Computed values

formula & symmetry & case & method & remark & result \\
\hline
(001)-oriented Ru$_{12}$W surface & Im-3 & 7.1 Å thick & HISS & - & work function 4.9 eV \\
hexagonal Hg$_2$NBr & - & Se-for-Br substitution (SeBr) (6-fold site), 1 out of 8 & MS-PBEl & - & calculated gap between filled and empty levels 0.000 eV \\
Ga$_3$Ag$_4$MgSr$_2$ & P-4m2 & neutral Mg antisite on the Ag site (MgAg) (site 1 of 3), 30 atoms per supercell, pure elements as reference & optB88-vdW & doubtful: it includes the strain energy of another functional's geometry & formation energy 0.0 eV \\
CuHfSc & - & (100)-cut slab, roughly 8 angstroms thick & DFT (r2SCAN) & - & calculated band gap 0.0 eV \\
Cu$_3$AsS$_4$ & P-43m & - & DFT (r2SCAN) & - & density of states within about 0.4 eV of the Fermi level 0.341 states/eV per atom \\
Fe$_8$Mo$_3$W & P3m1 & neutral Mo vacancy (VMo) (next to 12 Fe, 3 Mo and 1 W), periodic cell with 36 atoms & DFT-PBEsol & doubtful & density of states within about 0.4 eV of the Fermi level 1.232 states/eV per atom; spin polarisation near the Fermi level 6.18 %; largest spin moment on one atom 1.114 μB \\
BaSr & - & (10-10) film, about 11 Å thick, with Cs for the outermost Ba & DFT-PBEsol & - & mean distance to the nearest neighbour 4.138 Å; height between the outermost atoms 10.71 Å; distance from a replaced site to the nearest atom of the rest of the film 4.715 Å \\
FeMoV$_6$ & Pm-3 & neutral vanadium antisite on the Mo site, 32 atoms per supercell, pure elements as reference & hybrid DFT (HSE06) & doubtful: it includes the strain energy of another functional's geometry & formation energy -0.2 eV \\
IrBaP & P2$_1$3 & neutral interstitial Xe (Xe$_\text{i}$), periodic cell with 48 atoms & DFT (r2SCAN) & - & density of states within about 0.4 eV of the Fermi level 0.292 states/eV per atom \\
Al$_2$Ga$_2$PAs$_3$ & Amm2 & Sn-for-Al substitution (SnAl) (next to 2 As and 2 P), 1 out of 8 & SevenNet-l3i5 (machine-learned potential) & - & substitution energy 1.1 eV \\
Pd$_4$MgSb & C2/m & neutral Pd antisite on the Mg site (PdMg), 36 atoms per supercell, pure elements as reference & PET-OMat-S (machine-learned potential) & - & formation energy 1.1 eV \\
Li$_2$O & Fm-3m & Sb-for-Li substitution (SbLi), 1 out of 16 & BEEF-vdW & doubtful: it includes the strain energy of another functional's geometry & substitution energy 6.0 eV \\